Simulation summary

Crystal	Symmetry	Case	Functional	Remark	Yttrium-89 principal hyperfine coupling closest to zero [MHz]	⁸⁹Y HFC principal value (middle in magnitude) [MHz]	⁸⁹Y HFC principal value (largest in magnitude) [MHz]
zircon (ZrSiO4)	-	fluorine–yttrium defect pair (F_O–Y_Zr), charge +1, spin 1/2, about C1 symmetry, nucleus: Y with 7 O at 2.15 to 2.62 Å and 1 F at 2.34 Å, part of the defect, 2.62 Å from the atom with the most spin	HSE06	the isotropic part lacks core polarization	1.75	4.85	5.19
m-zirconium dioxide	-	silicon–yttrium defect pair (Si_Zr–Y_Zr), charge 0, spin 1/2, about C1 symmetry, nucleus: Y with 7 O at 2.14 to 2.39 Å, part of the defect, 4.01 Å from the atom with the most spin	HSE06	a lower, rearranged state exists; the isotropic part lacks core polarization	0.11	0.18	0.24
aluminum nitride (AlN)	-	oxygen–yttrium defect pair (O_N–Y_Al), charge 0, spin 1/2, about C1 symmetry, nucleus: Y with 4 N at 2.14 to 2.92 Å and 1 O at 2.22 Å, part of the defect, 2.99 Å from the atom with the most spin	HSE06	this charge is never the stable one; the isotropic part lacks core polarization	-62.4	-64.6	-98.5
HZO (HfZrO4)	Pc, no. 7	tantalum–yttrium defect pair (Ta_Hf–Y_Hf), polar orthorhombic phase, Hf and Zr in alternate (001) planes, charge +1, spin 1/2, about C1 symmetry, nucleus: Y with 7 O at 2.15 to 2.42 Å, part of the defect, 4.64 Å from the atom with the most spin	HSE06	a lower, rearranged state exists; the isotropic part lacks core polarization	-1.28	-1.31	-6.21
C-type yttria	-	calcium–zirconium defect pair (Ca_Y–Zr_Y), charge -1, spin 1/2, on the Y site with 6 O at a mean 2.28 Å and the Y site with 6 O at a mean 2.28 Å, about C1 symmetry, nucleus: Y with 6 O at 2.27 to 2.33 Å, 3.82 Å from the atom with the most spin	HSE06	hardly checked against measurements for such a metal; the orbital term is left out, and may be large; the isotropic part lacks core polarization	-16.9	-17.1	-20.5